Formula  Space group  Theory  Volume per atom [Å³/atom]
GaY2BN4  Pm, #6  PET-OMat-S (machine-learned potential)  12.3